DFT results

Compound & Space group & Theory & ρ_calc [g/cm3] & E_coh [eV atom⁻¹] & Density of states at the Fermi level [per eV per atom] \\
\hline
NbRuBi & P4mm & r²SCAN+rVV10 & 10.92 & 5.44 & 0.478 \\